Crystal, Space group, Functional, Result
Ni3NaO6, "C2/m, no. 12", r2SCAN+U+rVV10, shear modulus 47 GPa
SnGaSb, "P6_3mc, no. 186", r2SCAN+rVV10, shear modulus 30 GPa; Young's modulus 74 GPa
SrO2, "C2/c, no. 15", DFT-r2SCAN, shear modulus 33 GPa; Young's modulus 87 GPa
Fe7Sn, Im-3m, DFT-r2SCAN, shear modulus 68 GPa; Young's modulus 178 GPa
W6Hf3Si10O35, "C2, no. 5", r2SCAN+U, shear modulus 69 GPa; Young's modulus 182 GPa
AgMo2AsS3, Pm, r2SCAN+rVV10, shear modulus 26 GPa; Young's modulus 67 GPa
Rh2FeCuO5, "P-6m2, no. 187", r2SCAN+U+rVV10, shear modulus 54 GPa; Young's modulus 149 GPa
Ti5B6, "Cmmm, no. 65", DFT-r2SCAN, shear modulus 218 GPa; Young's modulus 495 GPa